Calculated properties

Calculations on one impact of a neutral 25 eV F atom on fluorinated m-HfO2(-111) slab with F coverage of 18.3 nm⁻² (incident along the normal, on a line that passes 1.14 Å from F 1.0 Å above the top and 1.30 Å from Hf 0.5 Å below the top, slab at 0 K) with PBEsol on r2SCAN geometries (remark: not checked against measurements; one trajectory, not a mean) yield a lasting energy change (of the relaxed slab holding the F and whatever left it, at rest, over the untouched slab and the free projectile) of -0.92 eV.
Calculations on one impact of a neutral 35 eV Ar atom on amorphous SiO2 with 1.4 free OH per nm² (incident along the normal, aimed at a point 0.1 Å from the highest Si atom, on a line that passes 1.28 Å from O at the top and 1.96 Å from H 0.1 Å above the top, slab at 0 K) with PBEsol on r2SCAN geometries (remark: not checked against measurements; a longer run might end differently; one trajectory, not a mean; a learned potential made the glass) yield an energy of the relaxed post-impact slab and all outgoing species at rest, relative to the initial slab plus the isolated projectile of 2.88 eV.
Calculations on one impact of a neutral 25 eV He atom on clean Si(100) surface with the p(2×2) buckled-dimer reconstruction (incident along the normal, on a line that passes 1.79 Å from Si at the top and 0.84 Å from Si 1.4 Å below the top, slab at 0 K) with PBEsol on r2SCAN geometries (remark: not checked against measurements; a longer run might end differently; one trajectory, not a mean) yield a lasting energy change (of the relaxed slab holding the He and whatever left it, at rest, over the untouched slab and the free projectile) of 2.04 eV.